DFT results

Within PBEsol, the band of the Si-O stretch of O bonded to Hf and Si (mixed with the Hf-O stretch of O bonded to Hf and Si; one mode per cell) at the reacting site before the step Hf-O-H* + SiMe3(NMe2) → Hf-O-SiMe3* + HNMe2 (earlier: HfCl4 binds at O-H and loses Cl as HCl, then H2O replaces the grafted group's Cl with OH, releasing HCl (three times)) on α-cristobalite SiO2(101) with 4.9 single silanols per nm² (1.6 nm² cell) is found to have a mean bond distance of the stretching bonds of 1.619 angstrom.